Crystal  Case  Method  Transition-state Bader charge of the reacting Zn atom [e]  Transition-state Bader charge of the reacting O atom [e]  Transition-state Bader charge of the reacting Si atom [e]  Transition-state Bader charge of the reacting N atom [e]
bare wurtzite ZnO(10-10)  reaction SiMe3(NMe2) → SiMe3* + NMe2* (dissociative adsorption), 1.34 nm² cell  r2SCAN+rVV10  1.26  -1.35  2.97  -1.36